Simulation summary

| crystal | space group | system | theory | remark | result |
|---|---|---|---|---|---|
| Ta4N2PAs | P-6m2 | - | PBEsol | without LO-TO splitting | maximum zone-center phonon frequency (no LO-TO splitting) 516 cm⁻¹ |
| As4Mg5Sr | P-3m1 | - | PET-OMAD-S (machine-learned potential) | without LO-TO splitting | maximum zone-center phonon frequency (no LO-TO splitting) 278 cm⁻¹ |
| Au2Ba | P6/mmm | - | HSE06 | - | E_f -0.72 eV atom⁻¹ |
| BeZn2S3 | P3m1 | at 1 GPa | GW (G0W0@HSE06) | - | computed smallest valence-to-conduction band gap at the same k-point 4.666 eV |
| Ba2BiSbO6 | C2/m | +1% uniaxial strain along [100] | PBEsol | - | static dielectric constant 31.2 |
| GaInPSb | P3m1 | -1% (0001) biaxial strain | r2SCAN | without LO-TO splitting | maximum zone-center phonon frequency (no LO-TO splitting) 312 cm⁻¹ |
| LiMoTa2 | P4/mmm | - | r2SCAN | - | resistivity–mean free path product in the basal plane 8.110 10⁻¹⁶ Ω m²; ρ0 × λ (∥ c) 10.78 10⁻¹⁶ Ω m² |
| AlGePt2 | Pmc2_1 | - | PET-OMAD-S (machine-learned potential) | - | E_f -0.74 eV atom⁻¹ |